Q: What does r2SCAN+U give for K2Tl3PuO6 (C2/m)?
A: The largest local spin moment inside an integration sphere is 1.21 Bohr magnetons.

Q: What does r²SCAN give for CuV4S8 (F-43m)?
A: The Fermi-level DOS projected onto Cu 3d orbitals (per eV per Cu atom) is 1.08, the Fermi-level DOS projected onto V 3d orbitals (per eV per V atom) is 1.04 and the Fermi-level DOS projected onto S 3p orbitals (per eV per S atom) is 0.39.

Q: What does r²SCAN give for CuMnCrSe$_{4}$ (Imma, no. 74)?
A: The Fermi-level DOS projected onto Cu 3d orbitals (per eV per Cu atom) is 0.28, the Fermi-level DOS projected onto Mn 3d orbitals (per eV per Mn atom) is 0.24, the Fermi-level DOS projected onto Cr 3d orbitals (per eV per Cr atom) is 0.12 and the Fermi-level DOS projected onto Se 4p orbitals (per eV per Se atom) is 0.32.

Q: What does r²SCAN give for Sc$_{4}$RuTe (P2$_{1}$/m, no. 11)?
A: The volume-normalized absorption cross section of a small nanosphere in water (400–700 nm) is 15 μm²/μm³ and the volume-normalized absorption cross section of a small nanosphere in water (700–1350 nm) is 6.3 μm²/μm³.